[PBEsol, with HSE06's band energies] monoclinic SbSe₂ (C2/m, No. 12): p-type Seebeck coefficient magnitude predicted by that model for 10¹⁸ carriers/cm³ = 400 μV K⁻¹, m*_DOS,h (HSE06 bands) = 0.65 mₑ